Calculated properties

When TlSrVS4 [P2_1/m, monoclinic] is calculated with r2SCAN+rVV10 shifted to the HSE06 gap, the refractive index n (λ → ∞) is 2.53, the optical dielectric constant is 6.42, the index of refraction at 589 nm is 2.82, the birefringence in the long-wavelength limit is 0.052, the birefringence (λ = 589 nm) is 0.125 and the direct absorption onset at α = 1 μm⁻¹ is 2.62 eV.
When RbAuInCl6 [C2] is calculated with r2SCAN+rVV10 shifted to the HSE06 gap, the refractive index n (λ → ∞) is 1.80, the optical dielectric constant is 3.25, the index of refraction at 589 nm is 1.83, the birefringence in the long-wavelength limit is 0.176, the birefringence (λ = 589 nm) is 0.158 and the direct absorption onset at α = 1 μm⁻¹ is 1.85 eV.
When K2BiF5 (potassium pentafluorobismuthate(III)) [Pnma, orthorhombic] is calculated with r2SCAN shifted to the HSE06 gap + SOC, the refractive index n (λ → ∞) is 1.58, the optical dielectric constant is 2.50, the index of refraction at 589 nm is 1.60, the birefringence in the long-wavelength limit is 0.021, the birefringence (λ = 589 nm) is 0.023 and the Abbe number V_d is 39.
We ran r2SCAN+rVV10 shifted to the HSE06 gap on C28H26CuN4O10 [P-1, triclinic] and found that its refractive index n (λ → ∞) is 1.69, its optical dielectric constant is 2.86, its index of refraction at 589 nm is 1.72, its birefringence in the long-wavelength limit is 0.232, its birefringence (λ = 589 nm) is 0.256 and its Abbe number V_d is 32.
We ran r2SCAN shifted to the HSE06 gap on BaGaH4I [C2/m, monoclinic] and found that its refractive index n (λ → ∞) is 1.91, its optical dielectric constant is 3.65, its index of refraction at 589 nm is 1.97, its birefringence in the long-wavelength limit is 0.013, its birefringence (λ = 589 nm) is 0.016 and its Abbe number V_d is 22.
When SrCaMnS3 [Cmcm, orthorhombic] is calculated with r2SCAN shifted to the HSE06 gap, the refractive index n (λ → ∞) is 2.18, the optical dielectric constant is 4.75, the index of refraction at 589 nm is 2.28, the birefringence in the long-wavelength limit is 0.060, the birefringence (λ = 589 nm) is 0.081 and the Abbe number V_d is 15.
We ran r2SCAN+rVV10 shifted to the HSE06 gap on CaAg2GeSe4 [Pmn2_1, orthorhombic] and found that its refractive index n (λ → ∞) is 2.53, its optical dielectric constant is 6.42, its index of refraction at 589 nm is 2.89, its birefringence in the long-wavelength limit is 0.046, its birefringence (λ = 589 nm) is 0.105 and its direct absorption onset at α = 1 μm⁻¹ is 1.97 eV.
When LaAlF6 [Fm-3m, cubic] is calculated with r2SCAN shifted to the HSE06 gap, the refractive index n (λ → ∞) is 1.36, the optical dielectric constant is 1.85, the index of refraction at 589 nm is 1.37, the Abbe number V_d is 110, the direct absorption onset at α = 1 μm⁻¹ is 9.40 eV and the theoretical absorption onset relative to the band gap is 0.14 eV.